Calculations on C on N's site in β-Si3N4 in P63/m (2c (on the threefold axis) N site, charge +1, C relaxed off the site, no free-carrier scattering, 1e20 defects/cm³, averaged over directions) with r2SCAN + T-matrix and Boltzmann transport (remark: this method missed its lab check on dopants that give free carriers; the defect's scattering is probably a little low; this method makes the pure crystal's conductivity far too high) yield an increase in inverse thermal conductivity at 300 K of 2.2 m K/kW.